Simulation summary

formula	space group	method	remark	ΔHf [eV per atom]
orthorhombic KHg2Cl5	Immm, No. 71	PET-MAD-S 1.6 (machine-learned potential)	-	-1.07
orthorhombic Zr2ZnN	Cmcm, No. 63	PBEsol	-	-1.15
rhombohedral Hf2TaCo9	R-3m, No. 166	rMS-RPBEl	doubtful: it includes the strain energy of another functional's geometry	-0.16
La4CuAg2In	R-3m	PBEsol	-	-0.26
orthorhombic Al2B2N3As	Imm2, No. 44	r2SCAN	doubtful: it includes the strain energy of another functional's geometry	-0.54
rhombohedral ordered Hf0.75Ti0.25S2	R-3m, No. 166	LDA	-	-1.62
tetragonal Fe2NiPb	P4/mmm, No. 123	WC	-	0.39
trigonal TaSn4S6Se4	P3m1, No. 156	r²SCAN+D3(BJ)-ATM+SOC	-	-0.60
tetragonal Sc4FeCo	P4/mmm, No. 123	OFR2	doubtful: it includes the strain energy of another functional's geometry	-0.21
tetragonal CuCd2GaTe4	I-42m, No. 121	LDA	-	-0.27
orthorhombic SrCaSnO4	Cmcm, No. 63	PBEsol	-	-2.47
rhombohedral Ti4AlC2N3	R3m, No. 160	LDA	doubtful: it includes the strain energy of another functional's geometry	-1.69